Computed values

With r2SCAN+rVV10, we obtain for Tm₂TeS₂ in Immm (temperature: 300) a r2SCAN Boltzmann-transport lattice thermal conductivity κ_l along the best-conducting direction at room temperature of 5.64 W/mK, an isotopically pure average lattice thermal conductivity at room temperature (r2SCAN, BTE) of 4.41 W/mK, a r2SCAN+rVV10 four-phonon scattering fraction for heat-carrying modes at room temperature of 25 %, a phonon mean free path at 50% cumulative lattice thermal conductivity at room temperature (BTE, r2SCAN) of 20.4 nm, a lattice thermal conductivity along the a axis at room temperature from the Boltzmann transport equation with r2SCAN of 5.64 W/mK and a b-axis lattice thermal conductivity at room temperature from the Boltzmann transport equation with r2SCAN of 4.87 W/mK.
With r2SCAN, we obtain for TlRh₅S₈ in P-1 (temperature: 300) a r2SCAN Boltzmann-transport lattice thermal conductivity κ_l along the best-conducting direction at room temperature of 3.90 W/mK, an isotopically pure average lattice thermal conductivity at room temperature (r2SCAN, BTE) of 2.05 W/mK, a four-phonon contribution to the total scattering rate of heat-carrying phonons at room temperature (BTE, r2SCAN) of 7.7 %, a phonon mean free path at 50% cumulative lattice thermal conductivity at room temperature (BTE, r2SCAN) of 6.7 nm, a lattice thermal conductivity along the a axis at room temperature from the Boltzmann transport equation with r2SCAN of 3.90 W/mK and a b-axis lattice thermal conductivity at room temperature from the Boltzmann transport equation with r2SCAN of 1.03 W/mK.
With r2SCAN+rVV10, we obtain for Ba₂AuP in Fm-3m (temperature: 300) a r2SCAN Boltzmann-transport lattice thermal conductivity κ_l along the best-conducting direction at room temperature of 1.27 W/mK, an isotopically pure average lattice thermal conductivity at room temperature (r2SCAN, BTE) of 1.27 W/mK, a four-phonon contribution to the total scattering rate of heat-carrying phonons at room temperature (BTE, r2SCAN) of 14.7 %, a phonon mean free path at 50% cumulative lattice thermal conductivity at room temperature (BTE, r2SCAN) of 5.3 nm, a lattice thermal conductivity along the a axis at room temperature from the Boltzmann transport equation with r2SCAN of 1.27 W/mK and a b-axis lattice thermal conductivity at room temperature from the Boltzmann transport equation with r2SCAN of 1.27 W/mK.
Calculations on aluminum orthoarsenate in I4₁md (temperature: 300, grain: 20) with r2SCAN yield a r2SCAN Boltzmann-transport lattice thermal conductivity κ_l along the best-conducting direction at room temperature of 31.32 W/mK, an isotopically pure average lattice thermal conductivity at room temperature (r2SCAN, BTE) of 28.07 W/mK, a four-phonon contribution to the total scattering rate of heat-carrying phonons at room temperature (BTE, r2SCAN) of 2.4 %, a phonon mean free path at 50% cumulative lattice thermal conductivity at room temperature (BTE, r2SCAN) of 78.2 nm, a lattice thermal conductivity along the a axis at room temperature from the Boltzmann transport equation with r2SCAN of 26.40 W/mK and a b-axis lattice thermal conductivity at room temperature from the Boltzmann transport equation with r2SCAN of 26.40 W/mK.